Simulation summary

Crystal & Case & Theory & Remark & Result \\
\hline
graphite(0001) slab & one impact of a neutral 42 eV Ar atom, incident along the normal, aimed at a point 0.1 Å from the middle of the widest gap between the top atoms, on a line that passes 1.32 Å from C at the top and 1.36 Å from C at the top, slab at 0 K & r2SCAN molecular dynamics & not checked against measurements; the total energy wasn't well conserved; one trajectory, not a mean & kinetic energy E$_k$ of Ar after scattering from the surface 5.32 eV; Ar energy retention on reflection 12.7 % \\
bare Si(100) p(2x2) slab with tilted dimers & one impact of a neutral 25 eV Ar atom, incident along the normal, aimed at a point 0.1 Å from the middle of the widest gap between the top atoms, on a line that passes 2.00 Å from Si 1.4 Å below the top and 0.10 Å from Si 2.7 Å below the top, slab at 0 K & r2SCAN molecular dynamics & not checked against measurements; the slab is thin for this impact; one trajectory, not a mean & kinetic energy E$_k$ of Ar after scattering from the surface 0.78 eV; Ar energy retention on reflection 3.1 %; outgoing angle of the reflected argon atom with respect to the surface normal 4 °; angle between the incident and final velocities of the scattered Ar 176 ° \\